Calculations on the band of the umbrella of SiH3 bonded to Si (one mode per cell) at the reacting site before the step Si2H5* → SiH* + SiH4(g) (at two bonded surface atoms (Si-Si2H5 and Si-H)) on otherwise H-passivated (110) surface of Si (1.3 nm² surface cell) with rev-vdW-DF2 yield a harmonic frequency of 841 cm⁻¹.